compound & symmetry & system & functional & result \\
\hline
tetragonal Ga$_{3}$CuP$_{2}$Se$_{2}$ & P-4m2 & - & DFT (PBEsol) & enthalpy of formation -0.4 eV atom⁻¹ \\
Mg2VIn3S8 & R-3m & neutral V interstitial, 28-atom cell, from the pure elements & DFT (r2SCAN) & energy of formation -0.2 eV \\